pristine molybdenum (110) substrate, surface Mo atom (bonded to H and 10 Mo, and to Si of the adsorbate; level with the adsorbate-free surface's top heavy atom; one of 2 alike) beside the adsorbed product of the step SiH3(NiPr2) → SiH3* + NiPr2*, 0.89 nm⁻² coverage by PBEsol ΔSCF on r2SCAN+rVV10 geometries (remark: its lab check passed, but had no case like this; the product may have lower forms) => Mo 3d5/2 BE (vs. E_F, one-point calibration to experiment) 227.63 eV, binding energy offset of the molybdenum 3d5/2 photoemission peak from the substrate's own peak -0.27 eV
SiC [F-43m], Sc on Si's site at the coherent twin boundary on (111), a rotation twin, charge -1 by HSE06 on r2SCAN geometries (remark: not checked against measurements) => dopant segregation energy at the site closest to the fault plane, taken from the side of the polar fault with the lower dopant energy, negative values meaning segregation is favored 0.018 eV, dopant segregation energy at the most favorable site near the fault, taken from the side of the polar fault with the lower dopant energy, negative values meaning segregation is favored -0.137 eV